First-principles data

a film of orthorhombic Ti2Se(100) on cubic KI(100) was studied in r2SCAN+rVV10, where its shortest interatomic distance across the interface equals 2.86 angstrom and its dipole-induced potential shift at the interface equals 2.01 eV.
P4/nmm LaOF(100) on Imma Zn2SnO4(001) [spinel (100)] was studied in r2SCAN+rVV10, where its W_sep equals 1.78 J/m2, its shortest interatomic distance across the interface equals 1.97 angstrom and its dipole-induced potential shift at the interface equals -1.22 eV.